* WPt2 (I4/mmm): rev-vdW-DF2 (remark: without LO-TO splitting) top zone-centre optical mode 178 1/cm
* Cu3Au-type PtCu3, uniaxial [110] strain of +3%, laterally clamped: r²SCAN (remark: without LO-TO splitting) top zone-centre optical mode 222 1/cm
* beta-SeO2 (Pmc21), +1.6% biaxial strain in the (001) plane: HSE06+D3(BJ) (remark: without LO-TO splitting) top zone-centre optical mode 966 1/cm
* Ni2AuGa (Fm-3m, cubic): GAM (remark: without LO-TO splitting) top zone-centre optical mode 230 1/cm
* Zr2AlC (R3m, rhombohedral), constrained to the Ti2AlC lattice: SevenNet-0 (machine-learned potential) (remark: without LO-TO splitting) top zone-centre optical mode 584 1/cm
* KCl2 (C2/m, monoclinic): BEEF-vdW (remark: without LO-TO splitting) top zone-centre optical mode 356 1/cm
* PtPd (P-6m2, hexagonal): PET-OMAD-S (machine-learned potential) (remark: without LO-TO splitting) top zone-centre optical mode 209 1/cm
* BaAu3 (R-3m, rhombohedral): GGA-PBEsol (remark: without LO-TO splitting) top zone-centre optical mode 137 1/cm
* Na2Pb2S3 (C2/m, monoclinic): PET-OMAD-S (machine-learned potential) (remark: without LO-TO splitting) top zone-centre optical mode 247 1/cm
* AgNi2AlO4 (I-42m, tetragonal), +2.4% (110) biaxial strain, out-of-plane dimension fixed: GGA-PBEsol (remark: doubtful: the cells may differ in a second way, such as a distortion that only some of them made, so their differences needn't come from the stated change; without LO-TO splitting) top zone-centre optical mode 667 1/cm
* Cd5Cu (P-3m1, trigonal): PET-MAD-S 1.6 (machine-learned potential) (remark: without LO-TO splitting) top zone-centre optical mode 183 1/cm
* manganese disilicide (P4/mmm, tetragonal): GGA-PBEsol (remark: doubtful: differences from other cells or methods may come from unequal k-meshes, smearings or other settings; without LO-TO splitting) top zone-centre optical mode 479 1/cm
* TiMnRhPb (F-43m): LDA (remark: without LO-TO splitting) top zone-centre optical mode 223 1/cm
* SiGeO4 (Cc, monoclinic), +1.6% equibiaxial strain in (001): r²SCAN (remark: without LO-TO splitting) top zone-centre optical mode 1120 1/cm
* RbTlGe2Cl6 (R3, rhombohedral): PET-OMAD-S (machine-learned potential) (remark: without LO-TO splitting) top zone-centre optical mode 282 1/cm
* AgGa3As2Se2 (P-4m2, tetragonal): GGA-PBEsol (remark: without LO-TO splitting) top zone-centre optical mode 269 1/cm